Within PBE0-D3(BJ), the gas-phase reaction LaCp2(vinyl) → LaCp2 + vinyl is found to have a La-C bond length to the leaving ligand in the reactant of 2.441 Å, a total Wiberg-Mayer bond order to the dissociating ligand of 0.78, a relaxed force constant (1/compliance constant) of the scissile bond of 137 N/m, a net Bader charge on the leaving group in the reactant of -0.62 e and an electronic bond dissociation energy without fragment relaxation of 351 kJ/mol.